V-substituted orthorhombic Pca2_1 HfO2 (V on 12.5% of cation sites) compensated by vacancies on 3.12% of cation sites (zero stress, single Hf27V4O64 SQS cell, homogeneous polarization switching with polar and spacer layers interchanged) was studied in DFT (PBEsol) (remark: the same calculation in r2SCAN+rVV10 missed its lab check; real films switch at far lower fields), where its forward-switching intrinsic Ec, from the steepest gradient of the energy–polarization path equals 13.2 MV/cm and its intrinsic switching field from the maximum slope of the energy path, backward equals 9.4 MV/cm.
polar orthorhombic (Pca21) Hf0.5Zr0.5O2 with Sc on 6.25% of the cation sites and compensating vacancies on 1.56% of the O sites ((111) film at +2% biaxial strain, one quasi-random Hf15Zr15Sc2O63 cell, uniform polarization reversal with the polar and spacer layers swapping roles) was studied in DFT (PBEsol) (remark: the same calculation in r2SCAN+rVV10 missed its lab check; real films switch at far lower fields), where its forward-switching intrinsic Ec, from the steepest gradient of the energy–polarization path equals 7.8 MV/cm and its intrinsic switching field from the maximum slope of the energy path, backward equals 7.8 MV/cm.
Within DFT (PBEsol), polar orthorhombic (Pca21) Hf0.5Zr0.5O2 with Co on 3.12% of the cation sites and compensating vacancies on 1.56% of the O sites (stress-free, one quasi-random Zr16Hf15CoO63 cell, uniform polarization reversal with the polar and spacer layers swapping roles) (remark: the same calculation in r2SCAN+rVV10 missed its lab check; real films switch at far lower fields) is found to have a forward-switching intrinsic Ec, from the steepest gradient of the energy–polarization path of 11.4 MV/cm and an intrinsic switching field from the maximum slope of the energy path, backward of 10.0 MV/cm.
Within r2SCAN+rVV10, Pca2₁ HfO2 with 3.12% Ca on cation sites, compensated by vacancies on 1.56% of O sites ((111) film, +2% biaxial strain, Hf31CaO63 SQS cell, homogeneous polarization switching with polar and spacer layers interchanged) (remark: this method missed its lab check; another path to the same state is lower; real films switch at far lower fields) is found to have a forward-switching intrinsic Ec, from the steepest gradient of the energy–polarization path of 14.0 MV/cm and an intrinsic switching field from the maximum slope of the energy path, backward of 12.9 MV/cm.
Within r2SCAN+rVV10, the noncentrosymmetric orthorhombic Pca2₁ polymorph of Hf0.5Zr0.5O2 (biaxially strained (-2%) (001) film, single Hf16Zr16O64 SQS, coherent polarization reversal, O-crossing path through Pbcm (cation planes traversed)) (remark: this method missed its lab check; real films switch at far lower fields) is found to have a forward-switching intrinsic Ec, from the steepest gradient of the energy–polarization path of 15.8 MV/cm and an intrinsic switching field from the maximum slope of the energy path, backward of 15.8 MV/cm.
Within r2SCAN meta-GGA, w-GaN:Lu with Lu at 41.7% of cation sites (fully relaxed, one Ga28Lu20N48 SQS, uniform switching through the layered hexagonal (P6_3/mmc) structure) (remark: the same calculation in r2SCAN+rVV10 missed its lab check; real films switch at far lower fields) is found to have a forward-switching intrinsic Ec, from the steepest gradient of the energy–polarization path of 17.9 MV/cm and an intrinsic switching field from the maximum slope of the energy path, backward of 19.6 MV/cm.
Within r2SCAN meta-GGA, Mo-substituted orthorhombic Pca2_1 ZrO2 (Mo on 12.5% of cation sites) compensated by vacancies on 6.25% of cation sites (zero stress, single Zr26Mo4O64 SQS, homogeneous polarization switching via Pbcm, O ions crossing the cation planes) (remark: the same calculation in r2SCAN+rVV10 missed its lab check; real films switch at far lower fields) is found to have a forward-switching intrinsic Ec, from the steepest gradient of the energy–polarization path of 27.6 MV/cm and an intrinsic switching field from the maximum slope of the energy path, backward of 20.7 MV/cm.
wurtzite GaN with Li on 4.17% of the cation sites and Zr on 8.33% of the cation sites (stress-free, one quasi-random Ga42Zr4Li2N48 cell, uniform polarization reversal through the layered hexagonal structure) was studied in r2SCAN+rVV10 (remark: this method missed its lab check; real films switch at far lower fields), where its forward-switching intrinsic Ec, from the steepest gradient of the energy–polarization path equals 32.0 MV/cm and its intrinsic switching field from the maximum slope of the energy path, backward equals 30.7 MV/cm.
Within DFT (PBEsol), Ce-doped polar orthorhombic Hf0.5Zr0.5O2 (Pca2₁) with Ce on 6.25% of cation sites (biaxially strained (-1%) (001) film, single Hf15Zr15Ce2O64 SQS, coherent polarization reversal, O-crossing path through Pbcm (cation planes traversed)) (remark: the same calculation in r2SCAN+rVV10 missed its lab check; real films switch at far lower fields) is found to have a forward-switching intrinsic Ec, from the steepest gradient of the energy–polarization path of 17.6 MV/cm and an intrinsic switching field from the maximum slope of the energy path, backward of 17.7 MV/cm.
Within DFT-LDA, Pca2₁ ZrO2 with 3.12% Ca on cation sites, compensated by vacancies on 1.56% of O sites (biaxially strained (+2%) (001) film, single Zr31CaO63 SQS, coherent polarization reversal, O-crossing path through Pbcm (cation planes traversed)) (remark: the same calculation in r2SCAN+rVV10 missed its lab check; real films switch at far lower fields) is found to have a forward-switching intrinsic Ec, from the steepest gradient of the energy–polarization path of 14.3 MV/cm and an intrinsic switching field from the maximum slope of the energy path, backward of 14.3 MV/cm.
Within r2SCAN meta-GGA, polar orthorhombic (Pca21) Hf0.5Zr0.5O2 with uncompensated vacancies on 1.56% of the O sites (stress-free, one quasi-random Hf16Zr16O63 cell, uniform polarization reversal through the tetragonal structure) (remark: the same calculation in r2SCAN+rVV10 missed its lab check; real films switch at far lower fields) is found to have a forward-switching intrinsic Ec, from the steepest gradient of the energy–polarization path of 14.3 MV/cm and an intrinsic switching field from the maximum slope of the energy path, backward of 13.9 MV/cm.
Within r2SCAN meta-GGA, Pca2₁ HfO2 with 3.12% Mg on cation sites, compensated by vacancies on 1.56% of O sites ((001) film, +1% biaxial strain, Hf31MgO63 SQS cell, homogeneous polarization switching via the tetragonal phase) (remark: the same calculation in r2SCAN+rVV10 missed its lab check; the tetragonal structure is distorted; real films switch at far lower fields) is found to have a forward-switching intrinsic Ec, from the steepest gradient of the energy–polarization path of 16.3 MV/cm and an intrinsic switching field from the maximum slope of the energy path, backward of 13.3 MV/cm.
Sn-doped polar orthorhombic ZrO2 (Pca2₁) with Sn on 18.8% of cation sites (zero stress, single Zr26Sn6O64 SQS, homogeneous polarization switching via Pbcm, O ions crossing the cation planes) was studied in DFT-LDA (remark: the same calculation in r2SCAN+rVV10 missed its lab check; real films switch at far lower fields), where its forward-switching intrinsic Ec, from the steepest gradient of the energy–polarization path equals 13.6 MV/cm and its intrinsic switching field from the maximum slope of the energy path, backward equals 13.7 MV/cm.
Within DFT-LDA, Ce-doped polar orthorhombic HfO2 (Pca2₁) with Ce on 6.25% of cation sites ((001) film, -3% biaxial strain, Hf30Ce2O64 SQS cell, homogeneous polarization switching via the tetragonal phase) (remark: the same calculation in r2SCAN+rVV10 missed its lab check; real films switch at far lower fields) is found to have a forward-switching intrinsic Ec, from the steepest gradient of the energy–polarization path of 16.0 MV/cm and an intrinsic switching field from the maximum slope of the energy path, backward of 15.6 MV/cm.
Within r2SCAN+rVV10, polar orthorhombic (Pca21) Hf0.5Zr0.5O2 with Ca on 3.12% of the cation sites and compensating vacancies on 1.56% of the O sites ((111) film at -2% biaxial strain, one quasi-random Zr16Hf15CaO63 cell, uniform polarization reversal through the tetragonal structure) (remark: this method missed its lab check; the tetragonal structure is distorted; real films switch at far lower fields) is found to have a forward-switching intrinsic Ec, from the steepest gradient of the energy–polarization path of 9.3 MV/cm and an intrinsic switching field from the maximum slope of the energy path, backward of 7.8 MV/cm.